orthorhombic Co₂Ga₃Sn intermetallic [Fmm2, orthorhombic] by DFT (PBEsol) (remark: doubtful: the cell and its end members may not have kept one structure) → energy of mixing from CoSn2 and CoGa2 in the I4/mcm structure 40.94 meV/atom